First-principles data

P4Se3 [Pnma], on the lattice of As4Se3 | DD-RSH-CAM | calculated min. direct gap 3.244 eV